Calculated properties

r2SCAN meta-GGA gives BaCoRuAs2 (space group I-4m2) a shortest Co–As bond length of 2.37 angstrom, a shortest Ru–As bond length of 2.37 angstrom and a shortest Ba–As bond length of 3.42 angstrom.